DFT results

HSE gives IrTeSe<sub>2</sub> in P1 a calculated min. direct gap of 1.33 eV, a calculated E<sub>g</sub>^SOC of 0.34 eV and a calculated smallest direct gap including spin–orbit coupling (SOC) of 1.24 eV.